First-principles data

formula & case & functional & remark & isotropic ⁶⁹Ga hyperfine coupling a [MHz] & axial ⁶⁹Ga hyperfine coupling b (A∥ = a + 2b) [MHz] \\
\hline
gallium nitride & (Cd_Ga–Ca_Ga) defect complex, charge +1, spin 3/2, about C1 symmetry, nucleus: Ga with 4 N at 1.91 to 1.95 Å, 4.09 Å from the atom with the most spin & PBEsol on HSE06 geometries & a state with opposed spins is lower; the ground state is unsure; the isotropic part lacks core polarization & -27.1 & 0.78 \\
beta-gallium oxide & Ir_Ga defect, charge +2, spin 1, on the Ga site with 6 O at a mean 2.00 Å, about Cs symmetry, nucleus: Ga with 6 O at 1.91 to 2.11 Å, 3.13 Å from the atom with the most spin, mean of 2 alike & r2SCAN on HSE06 geometries & the isotropic part lacks core polarization; in a test radical the isotropic part was over 25% off the all-electron value & -13.7 & 0.32 \\